Computed values

We ran PBEsol on HSE06 geometries on As on N's site next to Fe on Ga's site in wurtzite GaN [P63mc] (charge -1, spin 2, about C1 symmetry, nucleus: Ga with 4 N at 1.90 to 1.96 Å, 3.26 Å from the atom with the most spin) and found that its quadrupole coupling eQVzz/h of ⁶⁹Ga is -13.2 MHz and its net spin on the atom (in its Voronoi cell) is 0.009 electrons.